D019 PtCo3 by r2SCAN => B0 229 GPa
RhZr4Si (I422) by r2SCAN => B0 132 GPa
ordered SrIn0.25Ga0.75 (Pmm2) by r2SCAN => B0 31 GPa
NiPbSr3O6 (R-3c) by r2SCAN+U => B0 110 GPa
Zr2HfScN4 (P2/m) by r2SCAN => B0 255 GPa
AlNi2Zr2Sb (I-42d) by r2SCAN => B0 133 GPa
Nb3ZnBa4O12 (Im-3m) by r2SCAN => B0 163 GPa
AgCa3O4 (Pm-3m) by r2SCAN => B0 122 GPa
Co2MoGa (P4/mmm) by r2SCAN => B0 173 GPa
Al9Sr2Ba (R-3m) by r2SCAN => B0 55 GPa
AcN2 (C2/c) by r2SCAN => B0 102 GPa
Al7AuLa2 (P4mm) by r2SCAN => B0 82 GPa
CaC12 (P6/mmm) by r2SCAN+rVV10 => B0 153 GPa
Fe7PtN2 (Fm-3m) by r2SCAN => B0 210 GPa
PdLaCaGe2 (C2/m) by r2SCAN => B0 69 GPa
PtPdBaAs2 (I4/mmm) by r2SCAN => B0 94 GPa